Simulation summary

Calculations on TiO2(B) (C2/m) with r²SCAN yield an electronic permittivity by r2SCAN of 5.49. In the lab, TiO2 (rutile, P42/mnm) shows an electronic permittivity of 7.37 (weighted mean over directions). Calculations on La2SiO4(CN2) (P21/c, monoclinic) with r²SCAN yield an electronic permittivity by r2SCAN of 3.88. With r²SCAN, we obtain for strontium bismuth nitride (Sr3BiN) (Pm-3m, cubic) an electronic permittivity by r2SCAN of 9.26. With r²SCAN, we obtain for aluminium sulphide (Cc, monoclinic) an electronic permittivity by r2SCAN of 4.48. With r²SCAN, we obtain for γ-sodium aluminum dioxide an electronic permittivity by r2SCAN of 2.48. With r²SCAN, we obtain for Cs3ZnBr5 (I4/mcm) an electronic permittivity by r2SCAN of 2.87. With r²SCAN, we obtain for Sr2InO3Br (P4/nmm, tetragonal) an electronic permittivity by r2SCAN of 3.73. Calculations on lithium cadmium indium telluride (LiCd2InTe4) (I-42m, tetragonal) with r²SCAN yield an electronic permittivity by r2SCAN of 6.92. Calculations on Lu2TeO6 (P21/c) with r²SCAN yield an electronic permittivity by r2SCAN of 3.62. Calculations on chalcopyrite copper thiogallate with r²SCAN yield an electronic permittivity by r2SCAN of 7.41. Measurements on it find an electronic permittivity of 6.15 (298 K). Calculations on strontium hafnium oxide (R-3c, rhombohedral) with r²SCAN yield an electronic permittivity by r2SCAN of 4.08. With r²SCAN, we obtain for barium copper niobium selenide (BaCuNbSe4) (I-4, tetragonal) an electronic permittivity by r2SCAN of 7.48. Calculations on cubic aluminium arsenide with r²SCAN yield an electronic permittivity by r2SCAN of 8.16. In experiments on it, the electronic permittivity is 8.16 (zincblende). Calculations on lithium strontium arsenide (Li4SrAs2) (R-3m, rhombohedral) with r²SCAN yield an electronic permittivity by r2SCAN of 7.19. Calculations on PbCdOCl2 (C2/m, monoclinic) with r²SCAN yield an electronic permittivity by r2SCAN of 4.15. With r²SCAN, we obtain for Ba3In2O5Cl2 (I4/mmm, tetragonal) an electronic permittivity by r2SCAN of 3.86. Calculations on Na4(CO3)F2 (C2, monoclinic) with r²SCAN yield an electronic permittivity by r2SCAN of 2.01. Calculations on lithium aluminum tetrafluoride (I-4m2, tetragonal) with r²SCAN yield an electronic permittivity by r2SCAN of 1.85. With r²SCAN, we obtain for calcium copper zinc phosphide (Ca2CuZn2P3) (P63/mmc, hexagonal) an electronic permittivity by r2SCAN of 10.30. With r²SCAN, we obtain for Ruddlesden–Popper Cs2SnI2Cl2 an electronic permittivity by r2SCAN of 4.09. With r²SCAN, we obtain for K2MgSbI (P4/nmm, tetragonal) an electronic permittivity by r2SCAN of 4.71. Calculations on Li2HfTeO6 (R3, rhombohedral) with r²SCAN yield an electronic permittivity by r2SCAN of 3.86. With r²SCAN, we obtain for calcium beryllium nitride (Ca2BeN2) (C2/m, monoclinic) an electronic permittivity by r2SCAN of 5.20. Calculations on Sr2GeP4 (I-42d, tetragonal) with r²SCAN yield an electronic permittivity by r2SCAN of 8.89. Calculations on NaBeAsO4 (Pc) with r²SCAN yield an electronic permittivity by r2SCAN of 2.61. With r²SCAN, we obtain for cesium copper selenide (CsCu3Se2) (C2/m, monoclinic) an electronic permittivity by r2SCAN of 7.85. With r²SCAN, we obtain for calcium beryllium oxide (CaBeO2) (I-42d, tetragonal) an electronic permittivity by r2SCAN of 3.41. Calculations on sodium lutetium gold oxide (NaLu2AuO4) (R-3m, rhombohedral) with r²SCAN yield an electronic permittivity by r2SCAN of 4.47. Calculations on LiBaF3 (Pm-3m) with r²SCAN yield an electronic permittivity by r2SCAN of 2.52. With r²SCAN, we obtain for strontium silver arsenide (SrAgAs) (P63/mmc, hexagonal) an electronic permittivity by r2SCAN of 15.99. Calculations on grumiplucite (Bi2HgS4) with r²SCAN yield an electronic permittivity by r2SCAN of 10.02. With r²SCAN, we obtain for rubidium sodium phosphide (Rb2NaP) (P63/mmc, hexagonal) an electronic permittivity by r2SCAN of 5.87.